First-principles data

Q: What does optB88-vdW//rev-vdW-DF2 give for scission of surface-bound CH3N(CH3)CH2CN(CH3)CH3 into surface-bound CH3N(CH3)CH2C and N(CH3)2 on the Al/Ni termination of NiAl(110) (remark: the same calculation in rev-vdW-DF2 missed its lab check)?
A: The E_TS − E_IS, with the adsorbed reactant as initial state is 0.62 eV.

Q: What does RPBE//rev-vdW-DF2 give for the bond-breaking step RuO3* → RuO2* + O* on silicon-precovered ruthenium (0001), 15.7 Si nm⁻² (1.02 nm² surface supercell) (remark: the surface itself rearranges; an adsorbed state may be short-lived; the barrier may be far too high, as the path may not begin at the reactant's lowest pose; the layer is metastable; only an estimate, as no saddle converged)?
A: The E_TS − E_IS, with the adsorbed reactant as initial state is 0.14 eV.

Task: estimate the RPBE//rev-vdW-DF2 result for scission of surface-bound MoO(OH)Br2 into surface-bound MoOBr2 and OH on Mo(321) (remark: further bonds break past the saddle).
Answer: E_TS − E_IS, with the adsorbed reactant as initial state 0.27 eV

Task: estimate the RPBE//rev-vdW-DF2 result for CH2CH(a) → C2H2(a) + H(a) on the Si-terminated (112) face of the tetragonal polymorph of WSi2.
Answer: E_TS − E_IS, with the adsorbed reactant as initial state 1.51 eV

Q: What does r²SCAN+rVV10//rev-vdW-DF2 give for the decomposition of surface-bound CH3CCH to surface-bound CH2CCH and hydrogen adatom on W(110) (remark: the same calculation in rev-vdW-DF2 missed its lab check)?
A: The E_TS − E_IS, with the adsorbed reactant as initial state is 0.70 eV and the E_a,app (from the gas-phase reactant) is -4.21 eV.

Task: estimate the RPBE//rev-vdW-DF2 result for the elementary step O2* → 2 O* on CoSi2(110) with mixed Co/Si termination (remark: it probably has a faster way to split).
Answer: E_TS − E_IS, with the adsorbed reactant as initial state 0.05 eV and E_a,app (from the gas-phase reactant) -2.35 eV

Q: What does rev-vdW-DF2 give for the reaction C2H5* → CH3* + CH2* on Ni-terminated δ-Ni2Si(100) (axes b < a < c) (remark: this method missed its lab check)?
A: The E_TS − E_IS, with the adsorbed reactant as initial state is 1.00 eV.

Q: What does RPBE//rev-vdW-DF2 give for the reaction TaCp(CO)4* → TaCp(CO)3* + CO* on Al-terminated Al3Ta(110) precovered with 17.2 Al per nm² (1.86 nm² cell) (remark: the reactant is unbound in this method, so this means little)?
A: The E_TS − E_IS, with the adsorbed reactant as initial state is 0.45 eV.